Computed values

CdF2(111), top Cd atom (originally bonded to 7 F) carrying 2 Cl (the surface has 2 F fewer), 1.50 nm² cell by r2SCAN+rVV10 => Bader charge of the Cd atom 1.43 e, total Bader charge of the ligands -1.20 e, outward displacement of the Cd atom 0.04 Å, length of the Cd atom's shortest bond to the surface 2.30 Å, number of the Cd atom's remaining bonds to the surface 5